Calculated properties

Formula; Symmetry; System; Method; Remark; Theoretical band gap [eV]
HfFe5; F-43m; -; HSE06; -; 0.00
MgSc2Fe; P4/mmm; (001) plane strained biaxially by +2%, remaining dimensions unchanged; revTPSS; -; 0.00
FeCo3N; Pm-3m; uniaxially strained by -1.2% along [110]; r2SCAN+SOC; -; 0.00
In2AlP2As; Cm; on the lattice of In2GaP2As; N12-SX; -; 1.88
MnIr2Sn4; R-3m; -; LDA; not the ground state; 0.00
Sn2GeO3; C2/c; -; r2SCAN; -; 0.00
Sr2TeBr2; R-3m; -; LDA; -; 2.58
W5Mo; P4/mmm; -; PBEsol+DMFT; -; 0.00